Computed values

At the HSE06 on r2SCAN+rVV10 geometries level, Na/Nb co-doped CaTiO₃ perovskite (1 Na replacing Ca and 1 Nb replacing Ti per 8 f.u.) (one SQS supercell relaxed to zero stress, P1 symmetry) (remark: not checked against measurements) shows a computed energy gap of 4.0 eV.

According to detailed balance with unit sticking on optB88-vdW//rev-vdW-DF2, CH₂CF₂ on Ir(100) (remark: the same calculation in rev-vdW-DF2 missed its lab check on binding energies) has a log10 of the desorption rate constant in s⁻¹ at 200 °C of 0.1, a log10 of the desorption rate constant in s⁻¹ at 300 °C of 3.0 and a log10 of the desorption rate constant in s⁻¹ at 400 °C of 5.1.

According to HSE, Moᵢ diffusion in theta-aluminium oxide (path: the lowest for long-range travel along one line, charge +2) (remark: not checked against measurements) has an E_mig of 0.93 eV.

At the HSE06 on r2SCAN geometries level, an O atom (bonded to 1 In, 1 Ga and 2 Zn; 3.36 Å from the defect) at an O vacancy holding one H (charge +1; as H on metal; the missing O was bonded to 2 In and 1 Zn; nearest metals In at 2.1 Å, Zn at 2.5 Å, Zn at 2.6 Å, In at 2.7 Å and Zn at 3.2 Å) in amorphous In-Ga-Zn oxide (In:Ga:Zn = 2:1:2) (remark: such values missed their lab check; a learned potential made the glass) shows a C_Q(¹⁷O) of 2.01 MHz.

According to HSE, a substitutional Pb impurity at the Cu site in cuprite (dicopper oxide) has a maximum stable charge state of 1 e and a lowest value of q among the stable charge states of 0.00 e.

At the LC-ωPBE-D3(BJ)/SMD//B3LYP-D4 level, the aqueous cleavage of the Si-O bond of Si(OH)3-OSO2OH (a cluster model of SiO2 in sulfuric acid) by H3PO4 with H3O⁺ (reactants plus 3 explicit H2O, preformed etchant complex conc. 1 M, associative mechanism) (remark: this method missed its lab check) shows a free energy of the pre-reaction complex with respect to the isolated reactants at 25 °C of -16.7 kJ/mol, a G(TS1) − G(separated reactants) for Si–O bond formation with H transfer at 25 °C of 28.0 kJ/mol, a free-energy difference at 25 °C (first intermediate, an adduct, minus separated reactants) of 14.5 kJ/mol, a Gibbs free energy change from the isolated reactants to the second transition state (hydrogen transfer) at 25 °C of 10.5 kJ/mol, a G(INT2, adduct) − G(separated reactants) at 25 °C of 3.2 kJ/mol and a free energy of the third transition state (Si-O bond breaking) with respect to the isolated reactants at 25 °C of 7.7 kJ/mol.

According to HSE06 on r2SCAN+rVV10 geometries, Mg-doped antipolar orthorhombic Pbca Hf₀.₅Zr₀.₅O₂ with 6.25% Mg on the cation sites and 3.12% charge-compensating O vacancies on the O sites (film constrained in plane to the (111) net of the polar phase, biaxially strained by 0%, own lowest-energy orientation, alloy modeled by one Hf₁₅Zr₁₅Mg₂O₆₂ SQS) (remark: not checked against measurements) has an offset of the highest occupied level from that of the polar Pca2_1 film, aligned at the anions of -0.05 eV and an E_CBM − E_CBM(polar Pca21 film), aligned at the anions of -0.06 eV.

At the r²SCAN level, an O atom (bonded to 1 In and 2 Ga; 2.59 Å from the defect) at interstitial H (charge -1; as H on metal; nearest metals Ga at 1.8 Å, In at 1.9 Å, Ga at 2.5 Å, Ga at 2.9 Å and Ga at 3.1 Å) in amorphous ternary oxide containing indium and gallium in a mole ratio of 2 to 1 (remark: not checked against measurements; a learned potential made the glass; usually not the lowest form at this charge; without the cell's charged background, about 0.2 eV higher per unit of positive charge; with the core hole its sign may differ) shows an initial-state ΔBE(O 1s) vs. the O mean in the defect-free film of 0.15 eV and an O 1s BE shift (initial state only, same atom, defective minus pristine) of -0.01 eV.

At the HSE06-D3(BJ)//r2SCAN+rVV10 level, the ligand transfer F* + BCl3 → Cl* + BFCl2, which hands Cl to a top Ga atom (originally bonded to 3 F and 2 O) on fluorine-passivated β-Ga₂O₃(010) with 11.6 fluorine atoms per nm² (1.37 nm² surface cell) (remark: r2SCAN+rVV10 missed its lab check on barriers; a higher saddle may lie on the way; a more strongly bound state lies off this path; no saddle was found; the ligand ends on another atom; the surface is metastable, as it has a lower form) shows an Ea,overall (largest rise from any state to a later one, incl. desorption) of 0.50 eV.

At the HSE level, the F-Mg pair (F_{O}–Mg_{Hf}) in ferroelectric orthorhombic hafnium dioxide (lowest-energy configuration for each charge state) (remark: not checked against measurements) shows a relaxation volume ΔV_rel of the -3 charge state, Fermi energy at the valence band edge of 6.8 Å³, a relaxation volume (charge state -3, electron reservoir at the CBM) of 2.6 Å³, a gradient of formation energy against tensile biaxial strain, (001) plane, charge -3, p-type limit (EF at VBM) of -11 meV/% and a dE^f/dε under [100] uniaxial tension, charge state -3, EF = EV of 39 meV/%.

At the rev-vdW-DF2//r2SCAN+rVV10 level, the etch step *TiF2 + HF(g) → *TiF2-F + H (on 1 O) (HF splitting its H-F bond) on fluorinated anatase TiO₂(101) surface with terminal and bridging F densities of 5.2 and 5.2 nm⁻² (1.16 nm² surface cell) (remark: not checked against measurements) shows a reaction barrier measured from the adsorbed initial state of 1.10 eV, a TS energy relative to isolated reactants of 0.90 eV and an energy barrier for the reverse reaction of 0.35 eV.

At the LAK ΔSCF on r2SCAN geometries level, an added O atom (bonded to 3 Hf at 2.07 to 2.11 Å; 3.8 Å into the monoclinic HfO2(010) from the electrode's outer plane) at interstitial O (3.8 Å into the monoclinic HfO2(010) from the electrode's outer plane) in a stack of monoclinic-phase HfO₂(010) capacitor with Mo(110) electrodes and 5.6 excess O atoms per nm² (remark: atoms' shifts narrowly missed their lab check; one small model of the interface; includes a wider rearrangement of the stack; atoms move off their sites; the oxide's binding energies are probably too high) shows a Fermi-level-referenced O 1s binding energy (calibrated with one measured line) of 530.77 eV.